{"formula": "Cd2LiTe4Tl", "sg": "Pmn21", "case": "Ag(i) center", "xc": "r²SCAN+rVV10", "remark": "with one Li atom pushed out of its site, may include the filling of a band", "binding energy of one added Ag atom [eV]": -0.70}
{"formula": "Hf3Pt", "sg": "Pm-3n", "case": "(321) surface", "xc": "r²SCAN", "work function [eV]": 3.6}
{"formula": "CNb", "sg": "P63/mmc", "experiment": "CNb (Fm-3m): density = 7.6 g/cm³ (given as specific gravity); CNb (NaCl type, Fm-3m): cohesive energy = 8.25 eV per atom", "xc": "r²SCAN", "density [g/cm³]": 7.77, "cohesive energy [eV/atom]": 7.65, "states at Fermi level [per eV per atom]": 0.241}
{"formula": "Hf7O32PbZr8", "sg": "I-42m", "case": "(100) surface", "xc": "r²SCAN", "surface energy [J/m2]": 2.1}
{"formula": "HKO", "sg": "P21/c", "experiment": "HKO (monoclinic, P21/m): formation enthalpy = -424.7 kJ/mol, or -1.467 eV/atom (298.15 K)", "xc": "r²SCAN", "formation energy [eV/atom]": -1.4}
{"formula": "GeAs2O7", "sg": "Pa-3", "xc": "r²SCAN", "net magnetic moment [μB/atom]": 0.0}
{"formula": "B32KNa3P36", "sg": "P-4m2", "xc": "r²SCAN", "density [g/cm³]": 2.82, "energy above competing phases [meV/atom]": 30, "cohesive energy [eV/atom]": 4.95}
{"formula": "MoIrPt2", "sg": "C2/m", "xc": "r²SCAN", "shear modulus [GPa]": 158, "Young's modulus [GPa]": 404}
{"formula": "Li17MnHfTa17O36", "sg": "Cm", "xc": "HSE", "computed band gap [eV]": 2.5}
{"formula": "CoCuHf3InIrSb2", "sg": "P3m1", "case": "(11-20) surface, without spin polarization", "xc": "r²SCAN", "surface energy [J/m2]": 1.9}
{"formula": "Mn3Al2B4", "sg": "Immm", "xc": "r²SCAN", "net magnetic moment [μB/atom]": 0.0}
{"formula": "Be2CdTe4Zn", "sg": "Pc", "xc": "derived from a search for surface states (r²SCAN+rVV10)", "remark": "may differ on a face or cut of like energy", "share of the crystal's semilocal gap that the face keeps [%]": 99}
{"formula": "BiTbTe", "sg": "P4/nmm", "xc": "r²SCAN+rVV10", "density [g/cm³]": 9.26, "energy above competing phases [meV/atom]": -27, "states at Fermi level [per eV per atom]": 0.14}
{"formula": "Ir3O7", "sg": "P42/mnm", "case": "(001) surface", "xc": "r²SCAN", "adsorption energy of H2O by r2SCAN [eV]": -0.21, "adsorption energy of NH3 by r2SCAN [eV]": -0.31, "adsorption energy of H2O less that of NH3 by r2SCAN [eV]": 0.10}
{"formula": "Y3Pt2Ge3", "sg": "Cmcm", "case": "(001) surface", "xc": "RPA, on RPBE's structures", "adsorption energy of H in the RPA [eV]": -0.29, "adsorption energy of CO in the RPA [eV]": -0.90, "adsorption energy of H less that of CO in the RPA [eV]": 0.62}
{"formula": "cubic Laves phase Ir2La", "case": "(100) surface, slab: large", "xc": "RPBE", "adsorption energy of N by RPBE [eV]": -0.89, "adsorption energy of O by RPBE [eV]": -0.78, "adsorption energy of N less that of O by RPBE [eV]": -0.11}
{"formula": "GeNb3", "sg": "P4/mmm", "xc": "r²SCAN", "shear modulus [GPa]": 42, "Young's modulus [GPa]": 116}
{"formula": "Be4N24Si7Sn5Zn8", "sg": "P1", "case": "(211) surface", "xc": "r²SCAN", "remark": "may be polar", "surface energy [J/m2]": 1.9}
{"formula": "ScRh5Al7", "sg": "Imm2", "case": "(001) surface", "xc": "GGA-PBEsol", "surface energy [J/m2]": 1.7}
{"formula": "Ga2NiPaRh", "sg": "P4/nmm", "case": "(112) surface", "xc": "r²SCAN", "adsorption energy of whole CH4 in r2SCAN [eV]": -0.29}
{"formula": "half-Heusler RhSbTi", "sg": "F-43m", "xc": "r²SCAN", "density [g/cm³]": 7.96, "cohesive energy [eV/atom]": 5.16}
{"formula": "CaIr2Nb2", "sg": "I4/mmm", "xc": "r²SCAN", "density [g/cm³]": 9.84, "energy above competing phases [meV/atom]": -8, "cohesive energy [eV/atom]": 6.39, "states at Fermi level [per eV per atom]": 0.53}
{"formula": "As3Cs3GeLi2", "sg": "C2/m", "xc": "QSGW", "least direct gap by QSGW [eV]": 2.23}
{"formula": "CsOs12Sb2Si10", "sg": "P4/mmm", "xc": "r²SCAN", "shear modulus [GPa]": 72, "Young's modulus [GPa]": 180}
{"formula": "Al2C3Sc2", "sg": "R-3m", "xc": "r²SCANh", "volume [Å³/atom]": 12}
{"formula": "CeGaNi", "sg": "Pnma", "xc": "r²SCAN", "remark": "the magnetic order is undecided", "largest atomic moment [μB]": 0.74, "magnetisation [T]": 0.00, "size of the spin polarisation at Fermi level [%]": 0.00, "lead of parallel spins over the best other order [meV per magnetic atom]": -3}
{"formula": "AsCo2Sc", "sg": "Fm-3m", "xc": "r²SCAN", "density [g/cm³]": 7.55, "energy above competing phases [meV/atom]": 394, "cohesive energy [eV/atom]": 4.47, "states at Fermi level [per eV per atom]": 0.13}
{"formula": "LaN6P3", "sg": "Pa-3", "xc": "HSE", "computed band gap [eV]": 4.8}
{"formula": "ORb2", "sg": "P42/mnm", "xc": "r²SCAN+rVV10", "computed least direct gap [eV]": 0.56}
{"formula": "MoSi16Ta7", "sg": "P222", "xc": "r²SCAN", "density [g/cm³]": 8.69, "energy above competing phases [meV/atom]": 46, "states at Fermi level [per eV per atom]": 0.24}
{"formula": "Bi2ScZr", "sg": "Pnnm", "xc": "r²SCAN+rVV10", "net magnetic moment [μB/atom]": 0.0}
{"formula": "Hf2N4Th", "sg": "Pnma", "xc": "HSE", "computed least direct gap [eV]": 1.03, "computed band gap with spin-orbit coupling [eV]": 1.02}